First-principles data

Formula, Space group, Case, Functional, Remark, Formation energy [eV atom⁻¹]
Hf₂NbIn, Cmcm, -, HSE06, -, -0.14
MgNbPt₂, P4/mmm, -, RPA@r2SCAN, -, -0.78
Pd₁₂Ag₃Sn, P4/mmm, -, TM, doubtful: it includes the strain energy of another functional's geometry, -0.16
Al₂Hf₂O₇, C2/m, -, r2SCAN, -, -3.31
MnFe2Pt2Pd, P4/mmm, -, revTPSS, doubtful: it includes the strain energy of another functional's geometry, -0.19
MoCoPt₂, P4/mmm, -, LDA, doubtful: it includes the strain energy of another functional's geometry, -0.11
Ni₉ZnSb₂, I4/mmm, "I4/mmm ordering, 56% unlike pairs", PET-OMat-S (machine-learned potential), -, -0.15
PbGeSO₆, P312, -, HSE06, -, -1.23
BaZn2Si, Cmcm, -, PET-OMat-S (machine-learned potential), -, -0.20
W8Pt, I4/mmm, -, rMS-RPBEl, -, 0.10
Mn₂Ni₄SiGe, P4/mmm, -, PBEsol, -, -0.31
Lu₆IrTeSe, P6̄2c, -, PBEsol, -, -0.85
HfCr₃C₂N₂, C2/m, -, HSE06, -, 0.07
As8SeS5, C2/m, -, r2SCAN+D3(BJ), -, -0.07
Ag₇Ni₂, I4/mmm, initial space group: Immm, r2SCAN, -, 0.08
Sc₂Zn, I4/mmm, -, MACE-MPA-0 (machine-learned potential), -, -0.22